Computed values

## ZrTi₃Ta₄Si₄ in #38
TM results
remark: doubtful: it includes the strain energy of another functional's geometry
ZrTaSi–TiTaSi mixing energy (I4/mmm endmembers as reference): 14.44 meV atom⁻¹

## Zr₃TiTa₄Si₄ in #38
r2SCAN+SOC results
remark: doubtful: the cell and its end members may not have kept one structure
ZrTaSi–TiTaSi mixing energy (I4/mmm endmembers as reference): 13.79 meV atom⁻¹